Relaxed structures from a DFT study of these cases:
- rutile TiO2 with 4 P for Ti and 1 Ti vacancy in 16 formula units; lowest arrangement found, stress-free
- anatase TiO2 with 4 P for Ti and 1 Ti vacancy in 16 formula units; lowest arrangement found, stress-free
- α-PbO2-type TiO2 with 4 P for Ti and 1 Ti vacancy in 16 formula units; lowest arrangement found, stress-free

They can include metastable forms, forms that only their symmetry keeps from distorting, and reference structures, such as a clean host or a free molecule. Many lattices were held, and may come from another functional. Learned potentials proposed many of the starting structures, and made any amorphous part.

A crystal, started in the rutile structure (32 O, 4 P and 11 Ti atoms), relaxed in PBEsol with the lattice free:
47
Lattice="4.3447 4.5797 5.6215 4.529 4.7609 -5.9047 -4.9213 5.338 -5.7627" pbc="T T T"
O 0.357 9.397 -10.246
O -1.685 8.587 -8.641
P 2.559 6.921 -7.69
Ti -2.631 7.715 -7.183
O 0.037 9.661 -7.059
O 2.43 7.517 -6.254
P -0.713 5.329 -5.802
O -1.731 8.181 -5.71
P 4.303 10.591 -5.683
O 0.711 5.794 -5.532
O 4.843 9.365 -4.853
O 3.314 11.119 -4.589
O -1.466 5.742 -4.47
Ti 1.904 7.049 -4.512
O 3.352 5.748 -4.377
Ti -2.547 7.227 -4.398
O 0.684 8.572 -4.354
O 0.955 3.805 -4.008
Ti -0.197 9.669 -3.37
O 0.967 11.226 -3.177
Ti 4.371 4.806 -3.122
O 2.834 8.271 -3.132
O -1.772 8.415 -3.068
Ti 4.15 9.771 -3.126
O 5.783 6.221 -3.023
O 1.073 6.372 -2.824
O -1.304 3.245 -2.652
O 5.556 11.146 -2.711
Ti 0.068 4.568 -2.568
O 5.226 8.726 -2.14
Ti 6.458 7.528 -1.829
Ti 1.913 7.528 -1.571
O 0.479 9 -1.586
O 3.322 6.054 -1.476
O 3.114 10.613 -1.503
O 1.13 3.824 -1.418
O -0.95 5.512 -1.087
P 4.366 5.476 -0.48
O 3.237 8.444 -0.37
O 5.568 6.478 -0.321
O 7.469 7.975 -0.297
Ti -0.55 9.855 -0.248
O 1.168 1.487 -0.056
O 0.949 6.776 -0.086
O 3.814 5.248 0.919
Ti 6.545 7.171 1.301
O 3.318 5.486 3.977

A crystal, started in the rutile structure (32 O, 4 P and 11 Ti atoms), relaxed in r2SCAN+rVV10 with the lattice free:
47
Lattice="4.3426 4.5824 5.6263 4.5421 4.7536 -5.9135 -4.805 5.2216 -5.7583" pbc="T T T"
O 0.512 9.233 -10.238
O -1.563 8.469 -8.627
P 2.587 6.901 -7.727
O 0.197 9.5 -7.016
O 2.492 7.478 -6.285
P -0.617 5.238 -5.805
O -1.633 8.101 -5.708
P 4.39 10.504 -5.688
O 0.799 5.726 -5.574
O 4.901 9.263 -4.878
O 3.421 11.032 -4.585
O -1.333 5.657 -4.458
Ti 1.946 7.014 -4.546
O 3.429 5.689 -4.411
Ti -2.422 7.149 -4.387
O 0.763 8.506 -4.364
O 0.95 3.782 -4.022
Ti -0.107 9.601 -3.331
O 1.083 11.118 -3.163
Ti 4.429 4.752 -3.092
O 2.915 8.213 -3.141
Ti 4.196 9.679 -3.137
O 5.832 6.166 -3.024
O -1.638 8.288 -3.046
O 1.125 6.331 -2.843
O -1.329 3.251 -2.676
O 5.589 11.11 -2.719
Ti 0.049 4.568 -2.605
O 5.3 8.673 -2.137
Ti 6.507 7.46 -1.812
Ti 1.955 7.473 -1.564
O 0.584 8.908 -1.567
O 3.388 5.995 -1.498
O 3.187 10.519 -1.482
Ti 2.269 2.39 -1.418
O 1.094 3.808 -1.439
O -0.919 5.511 -1.072
P 4.398 5.438 -0.468
O 3.321 8.367 -0.363
O 5.599 6.429 -0.306
O 7.48 7.977 -0.287
Ti -0.459 9.777 -0.161
O 1.037 6.665 -0.077
O 1.168 1.491 -0.036
O 3.809 5.262 0.914
Ti 6.554 7.174 1.301
O 3.351 5.498 3.93

A crystal, started in the rutile structure (32 O, 4 P and 11 Ti atoms), relaxed in LDA with the lattice free:
47
Lattice="4.3136 4.5519 5.5723 4.516 4.7216 -5.8597 -4.7567 5.1709 -5.7026" pbc="T T T"
O 0.535 9.148 -10.138
O -1.538 8.402 -8.538
P 2.579 6.85 -7.662
O 0.22 9.406 -6.951
O 2.48 7.431 -6.224
P -0.587 5.184 -5.754
O -1.587 8.024 -5.65
P 4.365 10.424 -5.647
O 0.823 5.695 -5.526
O 4.87 9.182 -4.838
Ti 1.944 6.975 -4.494
O 3.401 10.951 -4.535
O -1.301 5.592 -4.398
O 3.426 5.647 -4.382
Ti -2.38 7.08 -4.339
O 0.77 8.444 -4.311
O 0.951 3.771 -3.999
Ti -0.099 9.534 -3.275
Ti 4.407 4.716 -3.061
O 2.908 8.143 -3.119
Ti 4.173 9.608 -3.109
O 1.086 11.038 -3.128
O 5.8 6.119 -2.99
O -1.612 8.222 -3.013
O 1.125 6.279 -2.825
O -1.307 3.228 -2.665
O 5.555 11.011 -2.709
Ti 0.049 4.552 -2.601
O 5.266 8.609 -2.102
Ti 6.473 7.401 -1.791
Ti 1.955 7.42 -1.553
O 3.362 5.944 -1.502
O 0.598 8.84 -1.549
O 3.173 10.436 -1.482
Ti 2.248 2.376 -1.403
O 1.089 3.791 -1.432
O -0.922 5.479 -1.087
P 4.366 5.393 -0.459
O 3.311 8.282 -0.371
O 5.566 6.386 -0.296
O 7.446 7.911 -0.279
O 1.04 6.617 -0.089
Ti -0.448 9.705 -0.146
O 1.167 1.483 -0.032
O 3.77 5.222 0.922
Ti 6.523 7.126 1.286
O 3.343 5.448 3.898

A crystal, started in the columbite structure (32 O, 4 P and 11 Ti atoms), loosely relaxed in PBEsol with the lattice free:
47
Lattice="4.5475 5.6847 0.0185 4.9783 -6.0394 -0.0894 0.0675 -0.0819 -9.5389" pbc="T T T"
O 3.921 -4.316 -9.531
O 4.394 -1.239 -9.454
O 8.895 -1.118 -9.352
Ti 5.382 -4.977 -8.727
Ti 7.616 -2.477 -8.388
Ti 2.658 -1.061 -8.433
Ti 5.415 0.264 -8.211
O 6.533 -1.126 -8.007
O 3.688 0.206 -7.615
O 6.503 -3.877 -7.527
O 1.12 -0.558 -7.461
O 3.267 -2.567 -7.327
O 8.645 0.648 -7.065
O 6.231 1.282 -6.787
P 7.668 1.786 -6.558
O 3.475 3.539 -6.638
Ti 4.534 5.024 -5.968
Ti 2.177 2.194 -5.653
O 3.509 -3.679 -5.085
O 0.907 0.871 -5.103
O 5.474 3.799 -4.907
O 3.561 1.227 -4.83
O 6.574 -2.556 -4.698
O 8.309 -0.619 -4.614
O 5.347 -0.293 -4.064
O 2.982 -1.092 -3.923
Ti 4.543 -4.703 -3.815
P 3.946 0.182 -3.777
P 1.562 -1.714 -3.537
Ti 6.996 -1.249 -3.39
O 6.19 2.62 -2.829
O 5.96 -4.226 -2.705
O 0.778 -0.769 -2.615
O 7.796 0.495 -2.534
O 3.662 0.731 -2.368
O 3.061 3.533 -2.287
O 4.006 -2.614 -1.921
O 5.969 -1.074 -1.772
Ti 2.374 1.843 -1.503
Ti 7.131 1.807 -1.219
P 5.042 -1.984 -1.002
Ti 4.572 3.938 -0.932
O 6.03 -3.027 -0.313
O 6.285 3.562 -0.281
O 5.792 1.076 -0.247
O 1.775 0.532 -0.146
O 3.584 2.567 -0.057

A crystal, started in the columbite structure (32 O, 4 P and 11 Ti atoms), loosely relaxed in PBEsol with the lattice free:
47
Lattice="4.7723 6.2408 0.071 4.5839 -6.0857 -0.1332 0.0683 -0.1808 -9.2757" pbc="T T T"
O 8.325 -1.005 -9.308
O 3.775 2.571 -9.228
O 6.235 4.092 -9.101
Ti 5.083 -4.709 -8.457
Ti 7.325 -2.114 -8.188
Ti 2.511 -0.96 -8.214
Ti 5.3 0.679 -7.837
O 6.151 -0.844 -7.58
O 6.195 -3.644 -7.324
O 0.94 -0.244 -7.322
O 3.647 0.328 -7.347
O 2.952 -2.378 -6.98
O 3.718 -4.791 -6.862
O 6.057 1.956 -6.65
O 3.742 4.041 -6.577
P 7.464 2.486 -6.267
Ti 4.728 5.361 -5.754
Ti 1.893 2.206 -5.373
O 2.882 -3.6 -4.786
O 0.88 0.815 -4.832
O 3.558 1.691 -4.781
O 5.76 4.309 -4.793
O 6.087 -2.365 -4.633
O 8.149 -0.343 -4.428
O 5.494 0.286 -4.168
O 3.17 -0.714 -4.124
P 4.03 0.538 -3.85
Ti 2.236 -2.243 -3.531
Ti 6.738 -1.117 -3.507
Ti 4.668 -5.612 -3.243
O 5.67 -4.288 -2.595
O 0.831 -1.027 -2.435
O 3.748 0.994 -2.391
O 3.18 3.705 -2.282
O 3.761 -2.392 -2.235
O 7.745 0.754 -2.21
O 6.314 2.764 -2.038
O 5.692 -0.878 -1.94
Ti 2.583 2.111 -1.431
P 4.702 -1.774 -1.208
P 7.085 1.705 -1.162
Ti 4.719 4.154 -0.852
O 5.655 -2.778 -0.417
O 3.454 -4.121 -0.271
O 5.965 1.134 -0.299
O 3.949 -0.965 -0.153
O 1.74 0.824 -0.094

A crystal, started in the columbite structure (32 O, 4 P and 11 Ti atoms), relaxed in PBEsol with the lattice free:
47
Lattice="4.8705 5.7088 -0.0987 4.9084 -5.74 -0.0523 0.154 0.0357 -9.1241" pbc="T T T"
O 6.46 -2.117 -9.151
O 6.288 3.722 -9.187
O 8.688 -0.923 -9.102
O 3.682 2.245 -9.063
O 3.845 -0.458 -9.03
P 7.907 -2.164 -8.586
Ti 4.753 -4.719 -7.955
Ti 2.305 -0.92 -7.996
Ti 4.895 0.85 -7.841
O 7.924 -2.248 -7.069
O 5.625 -3.565 -6.999
O 8.062 0.888 -6.972
O 3.001 -2.261 -6.936
O 3.135 0.797 -6.888
O 0.645 -0.571 -6.74
O 5.39 -0.614 -6.724
O 5.879 2.018 -6.725
P 7.402 2.129 -6.363
Ti 2.283 2.069 -5.87
P 5.389 -0.808 -5.192
P 0.544 -0.494 -5.155
O 7.833 2.185 -4.895
O 6.417 -1.903 -4.794
O 8.871 -0.642 -4.812
O 1.252 0.812 -4.762
O 3.986 -1.12 -4.657
O 6.15 3.994 -4.671
O 5.819 0.524 -4.546
O 3.612 2.41 -4.51
Ti 2.865 -2.106 -3.466
Ti 7.941 -1.583 -3.38
Ti 4.983 1.796 -3.426
O 6.768 2.156 -2.575
O 4.536 3.414 -2.44
O 6.614 -0.744 -2.284
O 1.95 -0.605 -2.289
O 8.875 0.053 -2.327
O 2.208 2.403 -2.348
O 4.196 -2.126 -2.209
O 4.307 0.642 -2.228
Ti 7.466 0.899 -1.386
Ti 2.618 1.066 -1.396
Ti 5.32 4.747 -1.388
Ti 5.179 -1.089 -1.127
O 3.677 -3.923 -0.177
O 1.165 0.492 -0.062
O 5.955 0.573 -0.127

A crystal, started in the columbite structure (32 O, 4 P and 11 Ti atoms), loosely relaxed in r2SCAN+rVV10 with the lattice free:
47
Lattice="4.8579 5.6683 -0.0824 4.8893 -5.694 -0.0473 0.1338 0.0266 -9.1124" pbc="T T T"
O 6.246 3.667 -9.152
O 6.422 -2.102 -9.114
O 8.632 -0.9 -9.069
O 3.823 -0.471 -9.02
O 3.655 2.24 -9.044
P 7.86 -2.138 -8.55
Ti 2.285 -0.939 -7.98
Ti 4.712 -4.684 -7.936
Ti 4.877 0.859 -7.827
O 5.576 -3.539 -6.961
O 7.887 -2.227 -7.044
O 2.997 -2.266 -6.918
O 3.106 0.772 -6.875
O 8.004 0.857 -6.939
O 5.483 5.072 -6.798
O 5.373 -0.617 -6.716
O 5.852 2.015 -6.683
P 7.371 2.1 -6.329
Ti 2.25 2.032 -5.848
P 5.353 -0.804 -5.195
P 5.373 5.142 -5.224
O 7.818 2.165 -4.874
O 6.344 -1.915 -4.776
O 8.81 -0.636 -4.791
O 3.943 -1.07 -4.673
O 1.234 0.762 -4.74
O 6.077 3.918 -4.628
O 5.815 0.502 -4.539
O 3.587 2.377 -4.496
Ti 2.869 -2.078 -3.464
Ti 7.879 -1.582 -3.377
Ti 4.988 1.795 -3.433
O 6.745 2.164 -2.551
O 4.475 3.387 -2.413
O 6.611 -0.713 -2.261
O 1.951 -0.614 -2.285
O 8.886 0.115 -2.295
O 2.137 2.379 -2.348
O 4.219 -2.134 -2.235
O 4.295 0.648 -2.232
Ti 7.475 0.927 -1.361
Ti 2.605 1.069 -1.396
Ti 5.299 4.705 -1.374
Ti 5.16 -1.087 -1.124
O 3.669 -3.838 -0.145
O 1.165 0.485 -0.053
O 5.946 0.588 -0.112

A crystal, started in the columbite structure (32 O, 4 P and 11 Ti atoms), loosely relaxed in LDA with the lattice free:
47
Lattice="4.8322 5.6088 -0.0844 4.8729 -5.6423 -0.0592 0.1472 0.0185 -9.036" pbc="T T T"
O 6.404 -2.089 -9.055
O 6.214 3.631 -9.074
O 8.611 -0.881 -9.017
O 3.798 -0.452 -8.968
O 3.659 2.204 -8.969
P 7.841 -2.123 -8.492
Ti 4.715 -4.645 -7.893
Ti 2.285 -0.909 -7.91
Ti 4.845 0.852 -7.773
O 7.87 -2.21 -6.985
O 5.571 -3.504 -6.913
O 2.99 -2.234 -6.865
O 7.997 0.827 -6.899
O 3.094 0.759 -6.831
O 0.636 -0.592 -6.681
O 5.343 -0.623 -6.684
O 5.835 1.972 -6.645
P 7.352 2.062 -6.28
Ti 2.248 2.019 -5.787
P 5.341 -0.813 -5.162
P 5.351 5.076 -5.189
O 8.775 -0.649 -4.767
O 7.797 2.122 -4.824
O 6.351 -1.912 -4.748
O 1.254 0.749 -4.703
O 3.939 -1.092 -4.624
O 6.054 3.843 -4.601
O 5.797 0.502 -4.515
O 3.579 2.353 -4.459
Ti 2.85 -2.074 -3.427
Ti 4.971 1.775 -3.409
Ti 7.858 -1.573 -3.337
O 6.719 2.119 -2.532
O 4.494 3.343 -2.395
O 6.559 -0.723 -2.261
O 1.946 -0.606 -2.276
O 8.811 0.06 -2.308
O 2.194 2.377 -2.324
O 4.184 -2.122 -2.2
O 4.287 0.621 -2.214
Ti 7.422 0.884 -1.351
Ti 2.612 1.035 -1.381
Ti 5.274 4.66 -1.36
Ti 5.127 -1.066 -1.118
O 3.657 -3.807 -0.17
O 1.163 0.502 -0.066
O 5.913 0.578 -0.12
